Simulation summary

compound & case & theory & remark & result \\
\hline
asymmetric 61.9° grain boundary (1 -5 5)/(-7 -1 1) (Σ17) in CsCl-type RuAl & - & PBEsol + Landauer transport & the same calculation in r2SCAN missed its lab check on pure metals' clean boundaries; a lower structure may exist; may not be converged & Sharvin-corrected specific resistance 2.04 fΩ m²; mean electron reflectance with the (1 -5 5) grain as the incident side 73.8 %; mean electron reflectance with the (-7 -1 1) grain as the incident side 72.2 %; area-normalised Landauer conductance, G/A 0.3584 ×10¹⁵ S/m² \\
bcc Mo(110) / Al4-terminated Pnma Al3Ni(011) junction & bottom-to-top order, 8:1 surface-cell match, maximum strain 2.2%, 12° twist between close-packed rows of successive crystals & LAK + Landauer transport & the same calculation in r2SCAN missed its lab check on sharp joins of pure metals; an idealized interface & Sharvin-corrected specific resistance 3.56 fΩ m²; average electron reflection coefficient, incident from the bottom Mo 81.9 %; mean interface reflection probability for electrons from the upper Al3Ni 59.2 %; area-normalised Landauer conductance, G/A 0.1980 ×10¹⁵ S/m² \\
bcc Mo(110) / L12 Al3Zr(111) junction & layers bottom-up, 12:3 surface cells, max. strain 2.9%, close-packed directions parallel & LAK + Landauer transport & the same calculation in r2SCAN missed its lab check on sharp joins of pure metals; an idealized interface & Sharvin-corrected specific resistance 1.74 fΩ m²; average electron reflection coefficient, incident from the bottom Mo 67.9 %; mean interface reflection probability for electrons from the upper Al3Zr 53.7 %; area-normalised Landauer conductance, G/A 0.3487 ×10¹⁵ S/m² \\
MnP-type PtSi(010) / 4 atomic planes of hcp Ru(0001) / MnP-type PtSi(010) junction & bottom-to-top order, 3:16:3 commensurate interface supercell (surface cells per layer), max. strain 3.1%, layer-to-layer twist of close-packed rows 8°, then 8° & LAK + Landauer transport & the same calculation in r2SCAN missed its lab check on sharp joins of pure metals; an idealized interface; a lower structure may exist & Sharvin-corrected specific resistance 3.66 fΩ m²; 1 − T̄ (T̄ = mean electron transmission probability) 60.6 %; area-normalised Landauer conductance, G/A 0.1656 ×10¹⁵ S/m² \\
Σ7 (321)[-111] symmetric tilt grain boundary in bcc Nb & - & LAK + Landauer transport & the same calculation in r2SCAN missed its lab check & Sharvin-corrected specific resistance 0.662 fΩ m²; 1 − T̄ (T̄ = mean electron transmission probability) 55.1 %; area-normalised Landauer conductance, G/A 0.8323 ×10¹⁵ S/m² \\
hcp Os (20-21)[1-210] symmetric tilt boundary & - & PBEsol + Landauer transport & the same calculation in r2SCAN missed its lab check & Sharvin-corrected specific resistance 0.759 fΩ m²; 1 − T̄ (T̄ = mean electron transmission probability) 48.2 %; area-normalised Landauer conductance, G/A 0.6350 ×10¹⁵ S/m² \\
rock-salt TaC(001) / hcp Ru(0001) junction & bottom-to-top order, 3:5 surface-cell match, maximum strain 2.5%, 14° twist between close-packed rows of successive crystals & r²SCAN + Landauer transport & this method missed its lab check on sharp joins of pure metals; an idealized interface & Sharvin-corrected specific resistance 1.08 fΩ m²; average reflection probability for electrons incident from the lower TaC 44.5 %; electron reflection coefficient R (mean), top Ru side incidence 69.2 %; area-normalised Landauer conductance, G/A 0.5286 ×10¹⁵ S/m² \\
asymmetric 44.4° grain boundary (1 -11 5)/(-1 -1 1) (Σ21) in CsCl-type NiAl & - & LAK + Landauer transport & the same calculation in r2SCAN missed its lab check on pure metals' clean boundaries & Sharvin-corrected specific resistance 0.785 fΩ m²; mean electron reflectance with the (1 -11 5) grain as the incident side 43.3 %; mean electron reflectance with the (-1 -1 1) grain as the incident side 46.9 %; area-normalised Landauer conductance, G/A 0.5743 ×10¹⁵ S/m² \\
(433) twinning boundary of C11b WSi2 & - & r²SCAN + Landauer transport & this method missed its lab check on pure metals' clean boundaries; sensitive to the cell, as the crystal has few channels & Sharvin-corrected specific resistance 15.5 fΩ m²; 1 − T̄ (T̄ = mean electron transmission probability) 68.2 %; area-normalised Landauer conductance, G/A 0.04412 ×10¹⁵ S/m² \\
asymmetric 61.9° grain boundary (1 -5 5)/(-7 -1 1) (Σ17) in L12 Al3Li & - & r²SCAN + Landauer transport & this method missed its lab check on pure metals' clean boundaries & Sharvin-corrected specific resistance 0.859 fΩ m²; 1 − T̄ (T̄ = mean electron transmission probability) 44.4 %; area-normalised Landauer conductance, G/A 0.5164 ×10¹⁵ S/m² \\
Σ27 (552)[1-10] symmetric tilt grain boundary in bcc Mo & - & PBEsol + Landauer transport & the same calculation in r2SCAN missed its lab check & Sharvin-corrected specific resistance 0.686 fΩ m²; 1 − T̄ (T̄ = mean electron transmission probability) 45.8 %; area-normalised Landauer conductance, G/A 0.6671 ×10¹⁵ S/m² \\
the fcc Cu(001) / Si-terminated C11b MoSi2(001) junction & listed from the bottom up, matched at 8:5 surface cells, strained by up to 0.1%, each crystal's close-packed rows turned from the last one's by 18° & r²SCAN + Landauer transport & this method missed its lab check on sharp joins of pure metals; an idealized interface; sensitive to the cell, as the crystal has few channels; it has moments that may be an artifact & Sharvin-corrected specific resistance 37.2 fΩ m²; average electron reflection coefficient, incident from the bottom Cu 97.8 %; mean interface reflection probability for electrons from the upper MoSi2 80.4 %; area-normalised Landauer conductance, G/A 0.02395 ×10¹⁵ S/m² \\
asymmetric 52.2° grain boundary (5 -11 3)/(-5 -9 7) (Σ31) in fcc Al & - & LAK + Landauer transport & the same calculation in r2SCAN missed its lab check & Sharvin-corrected specific resistance 0.354 fΩ m²; mean electron reflectance with the (5 -11 3) grain as the incident side 33.5 %; mean electron reflectance with the (-5 -9 7) grain as the incident side 32.0 %; area-normalised Landauer conductance, G/A 0.9269 ×10¹⁵ S/m² \\
C54 TiSi2(001) / 7.7 F atoms per nm² / bcc Mo(110) junction & written from lowest layer to highest, supercell of 4:11 surface cells, strained by no more than 2%, each crystal's close-packed rows at 13° to those just beneath, a-axis shortest, c-axis longest & LAK + Landauer transport & the same calculation in r2SCAN missed its lab check on sharp joins of pure metals; an idealized interface; a lower structure may exist & Sharvin-corrected specific resistance 4.10 fΩ m²; average reflection probability for electrons incident from the lower TiSi2 65.9 %; electron reflection coefficient R (mean), top Mo side incidence 83.4 %; area-normalised Landauer conductance, G/A 0.1822 ×10¹⁵ S/m² \\
the (431) twin boundary in θ-CuAl2 & - & PBEsol + Landauer transport & the same calculation in r2SCAN missed its lab check on pure metals' clean boundaries; may include another fault beside the boundary & Sharvin-corrected specific resistance 1.22 fΩ m²; 1 − T̄ (T̄ = mean electron transmission probability) 53.6 %; area-normalised Landauer conductance, G/A 0.4412 ×10¹⁵ S/m² \\
fcc Cu(111)/F/hcp Ru(0001) interface (6.8 interlayer atoms/nm²) & bottom-to-top order, 13:12 surface-cell match, maximum strain 1.4%, 16° twist between close-packed rows of successive crystals & r²SCAN + Landauer transport & this method missed its lab check on sharp joins of pure metals; an idealized interface; a lower structure may exist & Sharvin-corrected specific resistance 1.71 fΩ m²; average electron reflection coefficient, incident from the bottom Cu 63.3 %; electron reflection coefficient R (mean), top Ru side incidence 76.4 %; area-normalised Landauer conductance, G/A 0.4076 ×10¹⁵ S/m² \\
Σ5 (210)[001] symmetric tilt grain boundary in CsCl-type IrAl & - & LAK + Landauer transport & the same calculation in r2SCAN missed its lab check on pure metals' clean boundaries & Sharvin-corrected specific resistance 13.9 fΩ m²; 1 − T̄ (T̄ = mean electron transmission probability) 79.7 %; area-normalised Landauer conductance, G/A 0.05733 ×10¹⁵ S/m² \\
the Σ11 (113)[1-10] symmetric tilt grain boundary in fcc Ir & - & r²SCAN + Landauer transport & this method missed its lab check & Sharvin-corrected specific resistance 0.286 fΩ m²; 1 − T̄ (T̄ = mean electron transmission probability) 36.8 %; area-normalised Landauer conductance, G/A 1.287 ×10¹⁵ S/m² \\
all-(111) fcc Rh/rock-salt TiN/fcc Rh junction with 3 atomic planes of N-terminated TiN & bottom/middle/top, surface cell ratio 9:7:9, ε_max = 1.2%, in-plane rotation of close-packed rows between adjacent crystals 19° (lower interface), 19° (upper interface), leads co-oriented & PBEsol + Landauer transport & the same calculation in r2SCAN missed its lab check on sharp joins of pure metals; an idealized interface & Sharvin-corrected specific resistance 2.21 fΩ m²; 1 − T̄ (T̄ = mean electron transmission probability) 82.8 %; area-normalised Landauer conductance, G/A 0.3746 ×10¹⁵ S/m² \\
CsCl-type RuAl(110) / about 10 Å of melt-quenched TiN / CsCl-type RuAl(110) junction & best of 3 small samples by total energy, bottom/middle/top order, close-packed rows ∥ close-packed rows & PBEsol + Landauer transport & the same calculation in r2SCAN missed its lab check on sharp joins of pure metals; a learned potential made the glass & Sharvin-corrected specific resistance 5.09 fΩ m²; 1 − T̄ (T̄ = mean electron transmission probability) 87.4 %; area-normalised Landauer conductance, G/A 0.1716 ×10¹⁵ S/m² \\
Σ61 (954)[-111] symmetric tilt grain boundary in fcc Cu & - & r²SCAN + Landauer transport & this method missed its lab check; a lower structure may exist & Sharvin-corrected specific resistance 0.133 fΩ m²; 1 − T̄ (T̄ = mean electron transmission probability) 13.1 %; area-normalised Landauer conductance, G/A 0.9809 ×10¹⁵ S/m² \\
CsCl-type RuAl(110) / CsCl-type RhAl(110) junction & layers bottom-up, max. strain 0.1%, close-packed directions parallel & LAK + Landauer transport & the same calculation in r2SCAN missed its lab check on sharp joins of pure metals; an idealized interface & Sharvin-corrected specific resistance 2.89 fΩ m²; average reflection probability for electrons incident from the lower RuAl 83.6 %; mean interface reflection probability for electrons from the upper RhAl 44.0 %; area-normalised Landauer conductance, G/A 0.2209 ×10¹⁵ S/m² \\
Σ5(210)[001] STGB in fcc Au & - & LAK + Landauer transport & the same calculation in r2SCAN missed its lab check & Sharvin-corrected specific resistance 0.240 fΩ m²; 1 − T̄ (T̄ = mean electron transmission probability) 17.7 %; area-normalised Landauer conductance, G/A 0.7363 ×10¹⁵ S/m² \\
bcc Mo(110) metal-to-metal contact with an interfacial layer of melt-quenched TaN, ca. 15 Å thick & mean over 3 small models, layers listed bottom up, close-packed rows aligned & r²SCAN + Landauer transport & this method missed its lab check on sharp joins of pure metals; a learned potential made the glass & Sharvin-corrected specific resistance 5.79 fΩ m² \\